DFT results

Within r2SCAN, Cl_i near the SiO2/Si3N4 interface (2.5 Å from interface 2 in a-SiO2, bonded to 1 N for q = +1 and to 1 Si for q = -1) (remark: one site in one model; one charge is only metastable; its depth differs with its charge; the same calculation in HSE06 missed its lab check) is found to have a Fermi level above the amorphous Si3N4 VBM at which charge states +1 and 0 have equal formation energy of -0.42 eV. Within r2SCAN, missing N atom near the interface of amorphous Al2O3 with amorphous Si3N4 (distance to interface 2 = 3.1 Å, in a-Si3N4, Si coordination number 3) (remark: one site in one model; not converged with the cell's size; the same calculation in HSE06 missed its lab check) is found to have a Fermi level above the amorphous Si3N4 VBM at which charge states +1 and -1 have equal formation energy of 2.12 eV.